Computed values

the gas-phase dissociation ZnH(NMe2) → ZnH + NMe2; PBE0-D3(BJ)//ωB97X-D3(BJ) (remark: not checked against measurements); bond dissociation energy at 0 K 2.79 eV
(2×1)-reconstructed Si(100) surface with each dimer atom capped by one H, Ti atom (in C6H18N3Ti; bonded to 3 N, and to Si of the surface) of the adsorbed product of the step Si-H* + Ti(NMe2)4 → Si-Ti(NMe2)3* + HNMe2, surface coverage 0.85 nm⁻²; r²SCAN+rVV10 (remark: the product may have lower forms); shortest bond length Ti-N 1.87 Å; longest bond length Ti-N 1.88 Å; bond length Ti-Si (to the surface) 2.69 Å; height above the adsorbate-free surface's top heavy atom 2.8 Å
hydroxylated α-Al2O3(0001) with 15.3 bridge-bonded OH per nm², after HCl adsorption of 1.5 per nm², 1.37 nm^2 surface supercell; HSE06//r²SCAN+rVV10; highest occupied level of the slab (relative to vacuum) -7.88 eV; lowest unoccupied level of the slab (relative to vacuum) -2.02 eV
gaseous CuI2, name: copper diiodide; ωB97X-D3(BJ); Hirshfeld charge on the Cu atom 0.33 e; Hirshfeld charge on each I atom -0.16 e; Hirshfeld spin population on the Cu atom 0.33; Hirshfeld spin population on each I atom 0.34
(101) surface of α-cristobalite SiO2 with 4.9 Q³ silanols/nm², band of the Si-C stretch of CH3 bonded to Si (mixed with the skeletal bend at Si bonded to C, two N and O; one mode per cell) at the reacting site after the step O-H* + SiMe2(NMe2)2 → O-SiMe(NMe2)2* + CH4, supercell cross-section 1.6 nm²; rev-vdW-DF2 (remark: not checked against measurements; the product may have lower forms); infrared intensity (per cell, field normal to the surface) 0.0 km/mol
reaction cyclo[CH2CHCHCHCHCH]* → C6H6* + H* on N/Ti-terminated TiN(100); rev-vdW-DF2 (remark: this method missed its lab check); activation barrier from the adsorbed reactant 0.70 eV
Mo3Si (space group Pm-3n), Si vacancy; PBEsol + dilute-defect thermodynamics (remark: the same calculation in r2SCAN missed its lab check on diffusion in compounds); effective (Arrhenius) formation energy at 300 °C (stoichiometric crystal) 3.02 eV; effective (Arrhenius) formation energy at 300 °C (0.2 at.% excess Mo) 1.65 eV; effective (Arrhenius) formation energy at 300 °C (0.2 at.% excess Si) 4.38 eV
bare tungsten(110), tetrakis(dimethylamido)hafnium adsorbed on a full inhibitor layer of trimethoxy(propyl)silane (bound by Si(nPr)(OMe)3 → SiC5H13O2* + CH2O* + ½ H2; 2.0 per nm²), simulation cell cross-section 1.48 nm²; transition-state theory on optB88-vdW//r²SCAN+rVV10 (remark: not checked against measurements; the inhibitors move aside, over an unknown barrier; with estimated vibrations); Arrhenius activation energy of molecular desorption (250 °C) 0.98 eV; log10 of the rate constant of molecular desorption in s⁻¹ (150 °C) 7.4; log10 of the rate constant of molecular desorption in s⁻¹ (250 °C) 9.6; log10 of the rate constant of molecular desorption in s⁻¹ (350 °C) 11.1
initial complex formed between BCl3 and NH3 in the gas phase before protolytic cleavage to BCl2NH2 and HCl, singlet state; PW6B95-D3(BJ)//ωB97X-D3(BJ) (remark: not checked against measurements); enthalpy at 298 K relative to the separated reactants -94.7 kJ/mol
low-density a-InGaZnO4 (ρ = 5.24 g/cm³), O atom (bonded to 1 In, 1 Ga and 1 Zn at 1.82 to 2.16 Å), pristine, quenched model 7; DFT (r2SCAN) (remark: such values missed their lab check; a learned potential made the glass); quadrupole coupling C_Q of ¹⁷O 3.87 MHz; field-gradient asymmetry η 0.54
a Ge dangling bond (backed by two Ge and one Si) near the interface of SiO2 on relaxed Si0.25Ge0.75(001), 0.5 Å into the Si0.25Ge0.75 from interface 2, total charge 0, reaction: Ge-H → bare Ge + H in a nearby bond; hybrid DFT (HSE06) (remark: one path at one site in one model; this method missed its lab check); forward barrier 2.38 eV
the reaction cyclo[C(C(CH3)2)CH(O)CHC(CH2)CHCH]* → cyclo[C(C(CH2)(CH3))CH(O)CHC(CH2)CHCH]* + H* on Ru(0001); harmonic transition-state theory on RPBE//rev-vdW-DF2; log10 of the forward rate constant in s⁻¹ (200 °C) 12.7; log10 of the forward rate constant in s⁻¹ (300 °C) 12.7; log10 of the forward rate constant in s⁻¹ (400 °C) 12.7; log10 of the backward rate constant in s⁻¹ (300 °C, per site at unit coverages) 7.0